First-principles data

Crystal, Space group, Case, Method, Remark, Surface energy [J/m²]
Ag3AuSe2(10-10), "R32, no. 155", slab thickness = 6.3 Å, HSE06, doubtful: it includes the strain energy of another functional's geometry, 0.21
Fe6Pt5Ni(001), "Immm, no. 71", slab thickness = 16.9 Å, PBEsol, -, 2.46